Calculated properties

ωB97M-V//r2SCAN+rVV10 gives the reaction O-H* + SiMe2(nBu)(NMe2) → O-SiMe2(nBu)* + HNMe2 (SiMe2(nBu)(NMe2) = butyl(dimethylamino)dimethylsilane) on OH-terminated amorphous SiO₂ (4.1 OH nm⁻²) (A = 1.45 nm² per cell) (remark: not checked against measurements; one patch of a glass that a learned potential made; the slab has a lower form) a reaction energy (from the separated reactants to the separated products) of -1.23 eV.
r2SCAN+rVV10 predicts that the reaction Si-H + H2 → Si-H + H2 of one molecule with one Si-H bond in hydrogenated amorphous silicon nitride (SiN:H) with 20% H (modelled as Si44N62H26) (mean over 3 typical bonds) (remark: this method missed its lab check on reaction energies; the glass is a bond-switching model; an exchange, so it measures only a rearrangement of the glass) has a reaction energy (from the free gas and the empty glass, with the by-product removed to the gas, negative if favourable) of 0.00 eV.
rev-vdW-DF2//r2SCAN+rVV10 predicts that the reaction MoCl5 → MoCl4* + Cl* at a full inhibitor layer of butylphosphonic acid (bound by BuPO3H2 → PC4H10O3* + H*; 3.8 per nm²), less one molecule per cell, on clean TiSi₂(001) with the C54 structure (A = 1.57 nm² per cell) (remark: not checked against measurements; other bonds change too; the slab has a lower form) has a reaction energy (from the separated reactants to the adsorbed products) of -3.15 eV.
rev-vdW-DF2//r2SCAN+rVV10 gives the reaction [C2H6N]* + Hf(OiPr)4 → OiPr* + [C2H6N]Hf(OiPr)3 (Hf(OiPr)4 = tetraisopropoxohafnium) at a full inhibitor layer of bis(dimethylamino)dimethylsilane (bound by SiMe2(NMe2)2 → SiC4H12N* + C2H6N*; 1.3 per nm²) on bare W(110) slab (A = 1.48 nm² per cell) (remark: not checked against measurements) a reaction energy (from the separated reactants to the separated products) of 0.54 eV.
rev-vdW-DF2 gives the reaction RuH(PF2)(PF3)2* → Ru(PF2)(PF3)2* + H* on Ru(0001) (remark: this method puts whole depositions too far uphill) a reaction energy (each species adsorbed separately) of 0.04 eV.
optB88-vdW//rev-vdW-DF2 gives the elementary step CH₂CNCH₂* → CH₂NCCH* + H* at the Ni/Si-terminated (111) surface of NiSi (remark: not checked against measurements; the surface itself rearranges) a reaction energy (each species adsorbed separately) of -0.09 eV.
optB88-vdW//rev-vdW-DF2 gives the reaction CoCp2* → Co(Cp)* + (Cp)* on Al/Co-terminated CoAl(110) (remark: this method puts whole depositions too far uphill; the program warned about an electronic state) a reaction energy (each species adsorbed separately) of -1.52 eV.
rev-vdW-DF2//r2SCAN+rVV10 gives the reaction [C2H5O]* + RuCp2 → C5H5* + [C2H5O]Ru(C5H5) (RuCp2 = bis(cyclopentadienyl)ruthenium) at a full inhibitor layer of ethanol (bound by EtOH → C2H5O* + ½ H2; 4.7 per nm²) on bare Cu(111) (1.48 nm² cell) (remark: not checked against measurements) a reaction energy (from the separated reactants to the separated products) of 2.18 eV.